Calculated properties

compound; system; method; remark; result
a Ga dangling bond (backed by three N) with added NH2 near the interface of Si3N4 on the polar faces of Al0.25Ga0.75N; 0.6 Å into the Al0.25Ga0.75N from interface 1, the metal face, (0001), of Al0.25Ga0.75N against Si3N4; HSE; "one site in one model; the passivant also bonds to other atoms; its depth differs with its charge; this method missed its lab check"; Fermi-contact term A_iso for N-14, atom of highest spin density, q = +1 24.6 MHz
N_O near the Al2O3/Al0.25Ga0.75N(0001) interface; 1.0 Å into the amorphous Al2O3 from interface 1, the Ga face, (0001), of Al0.25Ga0.75N against Al2O3, at a site bonded to 2 Al + 1 Ga; HSE; "one site in one model; this method missed its lab check"; Fermi-contact term A_iso for N-14, atom of highest spin density, q = +3 29.4 MHz